| crystal | symmetry | case | functional | remark | formation energy above that of the most favorable Cl site, at the Al-rich extreme where the formation energy of a native defect falls to zero [eV] | formation energy above that of the most favorable Cl site, at the Y-rich extreme where the formation energy of a native defect falls to zero [eV] | defect formation energy relative to the lowest-energy Cl site, with chemical potentials halfway between their extremes [eV] |
|---|---|---|---|---|---|---|---|
| YAl3 | P63/mmc | off-center Cl on the Y site | RPBE | not checked against measurements | 0.00 | 3.89 | 1.84 |